Computed values

GGA-PBEsol predicts that SnTe in Fm-3m (on the lattice of GeTe) (remark: doubtful) has a density of states within about 0.2 eV of the Fermi level of 0.109 states/eV per atom. r²SCAN predicts that hexagonal Ni2Pd in P-6m2, hexagonal has a density of states within about 0.2 eV of the Fermi level of 1.788 states/eV per atom, a spin polarisation near the Fermi level of -83.75 % and a largest spin moment on one atom of 0.879 μB. GGA-PBEsol predicts that tetragonal Re3Ir in I4/mmm, tetragonal (-2% (001) biaxial strain) has a density of states within about 0.2 eV of the Fermi level of 0.716 states/eV per atom, a mean Fermi velocity of 5.843 10⁵ m/s, an energy relative to the unstrained cell of 26.86 meV/atom and a mean in-plane stress, positive in tension of -15.50 GPa. PET-OMat-S (machine-learned potential) gives rhombohedral ordered NiGe0.25Si0.75 in R3, rhombohedral (+1.2% (0001) biaxial strain) a volume of 12.0 Å³ per atom.